Simulation summary

At the rMGGAC level, ZrTa2MoB4 (space group #25) shows a density of electronic states g(E) within roughly 0.2 eV on either side of the Fermi level of 0.203 states/eV per atom.